LAK on r2SCAN geometries run on 3C-SiC:In (F-43m, [In] = 1.5×10²¹ cm⁻³, 3.12% of C sites), without spin-orbit coupling, periodic arrangement of neutral dopant atoms, undoped bulk r2SCAN cell dimensions (remark: not checked against measurements) finished: ΔE on doping, lowest split VBM level (majority spin) = -0.289 eV, spectral weight (SW) of the lowest-energy majority-spin level arising from VBM splitting = 80 %, doping-induced valence-band-edge shift ΔEv for the second-lowest split component (majority spin) = 1.630 eV, majority-spin spectral weight of the second-lowest level of the split valence band edge = 15 %
r2SCAN + T-matrix and Boltzmann transport run on w-AlN, Mn at the Al position (Mn_Al), 1 × 10^20 defects per cm^3, each with charge +2 and 2 unpaired electrons, no scattering by free carriers, mean over crystal directions (remark: this method missed its lab check on dopants that give free carriers; the defect's scattering is probably a little low; leaves out scattering by the defect's spin or reorientation) finished: lattice thermal conductivity (T = 300 K, boundary mean free path Λb = 20 nm) = 28.4 W/(m·K), lattice thermal conductivity (T = 300 K, boundary mean free path Λb = 100 nm) = 60.7 W/(m·K), lattice thermal conductivity (T = 300 K, boundary mean free path Λb = 1000 nm) = 114 W/(m·K)
transition-state theory on ωB97M-V//r2SCAN+rVV10 run on amorphous SiO2 with 4.1 OH per nm², reaction O-H* + Ru(tmm)(CO)3 → O-Ru(CO)3(tmm·H)* (Ru(tmm)(CO)3 = tricarbonyl(trimethylenemethane)ruthenium) at a full inhibitor layer of butylphosphonic acid (bound by BuPO3H2 + OH* → PC4H10O3* + H2O; 3.4 per nm²), less one molecule per cell,, 1.45 nm² cell, gas at 10 Pa (remark: not checked against measurements; one patch of a glass that a learned potential made; the product can fall back, so it assumes a further step that takes 1 s; the slab has a lower form; with estimated vibrations) finished: log10 of the net turnover frequency in s⁻¹ at 150 °C, neglecting competing reactions = -13.9, log10 of the net turnover frequency in s⁻¹ at 250 °C, neglecting competing reactions = -13.9, log10 of the net turnover frequency in s⁻¹ at 350 °C, neglecting competing reactions = -14.0
r2SCAN-D4//ωB97X-D3(BJ) run on gaseous MoF4 (remark: the singlet is spin-contaminated, so the true gap may be twice this) finished: singlet–triplet splitting E(S) − E(T) = 48.9 kJ/mol
binary-encounter-Bethe (BEB) theory on Hartree-Fock orbitals with an ωB97M-V threshold run on gaseous CF3OCHF2, name: difluoromethyl trifluoromethyl ether (remark: not checked against measurements) finished: total cross section for ionization by electron impact at 15 eV = 0.0522 Å², total cross section for ionization by electron impact at 20 eV = 0.499 Å², total cross section for ionization by electron impact at 30 eV = 2.86 Å², total cross section for ionization by electron impact at 50 eV = 6.11 Å², total cross section for ionization by electron impact at 70 eV = 7.68 Å², total cross section for ionization by electron impact at 100 eV = 8.56 Å²
r2SCAN+rVV10 run on single Mo adatom on bare W-terminated WC(0001) (remark: this method missed its lab check on metal adatoms) finished: adatom adsorption energy E_ads (gas-phase atom as zero, negative if bound) = -4.573 eV
r2SCAN+rVV10 run on h-boron nitride, substitutional copper impurity at the boron site finished: Bader charge of the Cu atom in charge state +1 = 1.08 e, Bader charge of the Cu atom in charge state 0 = 1.05 e, Bader charge of the Cu atom in charge state -1 = 0.92 e, Bader charge of the Cu atom in charge state -2 = 0.71 e
r2SCAN+rVV10 run on clean amorphous InGaZnO4, C atom (bonded to H and 2 C) of intact adsorbed hexafluoroacetylacetone (enol), surface concentration Γ = 0.86 nm⁻² (remark: one small patch, and a learned potential made the glass; at best metastable, as a reacted form is lower; a bond of the surface opens) finished: d(C–H) = 1.08 Å, shortest C-C bond distance = 1.34 Å, largest bond length d(C–C) = 1.50 Å, height above the topmost non-hydrogen atom of the adsorbate-free surface = 1.4 Å
HSE run on monoclinic HfO2 in P21/c, Y at the Hf position (Y_Hf), charge 0, spin 1/2, about C1 symmetry, nucleus: O with 3 Hf at 2.04 to 2.15 Å, 2.69 Å from the atom with the most spin (remark: a lower, rearranged state exists) finished: ¹⁷O A-tensor eigenvalue of smallest magnitude = 1.64 MHz, oxygen-17 hyperfine interaction tensor eigenvalue with the middle absolute value = 2.04 MHz, ¹⁷O HFC principal value Aii (greatest in magnitude) = -8.48 MHz, core-polarization contribution to the ¹⁷O isotropic hyperfine coupling constant = 2.75 MHz
HSE06 on r2SCAN geometries run on amorphous indium gallium oxide with an atomic In:Ga ratio of 1:1, O atom (bonded to 2 In and 1 Ga; 3.80 Å from the defect) at an O vacancy holding two H (charge +2; as one H on metal and a hydroxyl; the missing O was bonded to 1 In and 2 Ga; nearest metals Ga at 1.8 Å, Ga at 1.9 Å, In at 2.4 Å, Ga at 3.4 Å and In at 3.8 Å) (remark: such values missed their lab check; a learned potential made the glass) finished: ¹⁷O quadrupole coupling C_Q (eQV_zz/h) = 4.88 MHz
GGA-PBEsol run on InP(100)-(2×2), ending in P dimers with one H each, band of the bend of PH bonded to two In and P (the higher in wavenumber of 2 such; 4 modes per cell), in-plane cell area of 1.4 nm² (remark: not checked against measurements) finished: infrared intensity per cell for polarization perpendicular to the surface = 1.2 km/mol
rev-vdW-DF2 run on SiH2(NMe2)2 adsorbed on bare Ir(111), coverage 0.98 per nm², intact (remark: the same calculation in r2SCAN+rVV10 missed its lab check; at best metastable, as a reacted form is lower in r2SCAN+rVV10) finished: Ead (negative values indicate attraction to the surface) = -1.04 eV